- Ra2SrUO6 [P21/c]: r²SCAN mean atomic volume 18.0 A^3/atom